DFT results

compound	system	functional	remark	result
amorphous InGaZnO4	In atom (neighbours O at 2.03, 2.13, 2.17 and 2.22 Å; H at 1.78 Å; nearest metal Zn at 3.02 Å; 1.78 Å from the defect) at an O vacancy holding two H (charge +2; as one H on metal and a hydroxyl; the missing O was bonded to 3 In; nearest metals In at 2.0 Å, In at 2.1 Å, In at 2.3 Å, Zn at 3.1 Å and In at 3.2 Å)	r²SCAN	not checked against measurements; a learned potential made the glass; without the cell's charged background, about 0.2 eV higher per unit of positive charge; with the core hole its sign may differ	initial-state contribution to the In 1s binding energy shift from the average over In atoms in the defect-free film 0.15 eV; initial-state ΔBE(In 1s) vs. the same atom without the defect 0.30 eV
methylated amorphous SiO2 (a model of SiOCH), with 2.8 Si-CH3 and 1.4 OH per nm²	reaction RuCpEt(CO)2 → Ru(C5H5)Et(CO)* + CO (RuCpEt(CO)2 = dicarbonyl(cyclopentadienyl)(ethyl)ruthenium) at a full inhibitor layer of (dimethylamino)trimethylsilane (bound by SiMe3(NMe2) + H* → SiC3H9* + C2H7N; 0.7 per nm²), 1.45 nm² cell, gas at 10 Pa	transition-state theory on ωB97M-V//r2SCAN+rVV10	not checked against measurements; an unconfirmed saddle; one patch of a glass that a learned potential made; the separated products may be too high; the slab may have a lower form; with estimated vibrations	log10(r_net / s⁻¹) per site at 150 °C, competing reactions neglected -18.1; log10(r_net / s⁻¹) per site at 250 °C, competing reactions neglected -14.9; log10(r_net / s⁻¹) per site at 350 °C, competing reactions neglected -12.8